Computed values

Sr2SiO4(001) surface in Fddd, 16.1 Å film / mTASK (remark: doubtful: the result may have an error that comes from the set-up or the analysis) / calculated VBM–CBM gap 5.70 eV
intermetallic Ca3InGa in Cmcm / hybrid DFT (HSE06) / calculated VBM–CBM gap 0.00 eV
intermetallic La5Ru3Ga2 in I2_13, zinc dopant on a gallium site (ZnGa), 1 in 8 / hybrid DFT (HSE06) (remark: doubtful) / net spin magnetic moment per cell 0.248 μB / maximum local spin moment 0.014 μB
1T-HfTe2, tin dopant on a hafnium site (SnHf), 1 in 9 / vdW-DF-C09 (remark: doubtful: it includes the strain energy of another functional's geometry) / substitution energy 2.47 eV
MgPtAgGa in F-43m, (110) surface, 4.5 Å film / DFT (r2SCAN) / work function 3.73 eV
cesium bromide (CsBr3) in Pnma, iodine dopant on a bromine site (IBr) (4-fold site), 1 in 24 / hybrid DFT (HSE06) / calculated largest gap near EF 3.373 eV / calculated E_gap (HOMO-LUMO) 3.373 eV
intermetallic PdAu7Ag4 in P-1, neutral gold vacancy defect (VAu) (site 3 of 4), 24-atom cell / WC / mean density of states in a window of roughly ±0.4 eV centred on EF 0.291 states/eV per atom
Ge3SeTe2(11-20) surface in P3m1, 4.1 Å film / DFT (LDA) / electron affinity 4.29 eV
TiNb2Ru3 in P-3m1 / vdW-DF3-opt1 / mean density of states in a window of roughly ±0.2 eV centred on EF 1.357 states/eV per atom
intermetallic La2Au4Ga3Al in C222, palladium dopant on a gold site (PdAu) (site 2 of 3), 1 in 12 / TM / mean density of states in a window of roughly ±0.4 eV centred on EF 0.515 states/eV per atom
HfGeO4 in P2_12_12 / hybrid DFT (HSE06) / calculated min. direct gap 5.046 eV
Hf2Ti2CN3 in P4/mmm, boron dopant on a carbon site (BC), 1 in 4 / DFT (LDA) (remark: doubtful: it includes the strain energy of another functional's geometry) / substitution energy 0.63 eV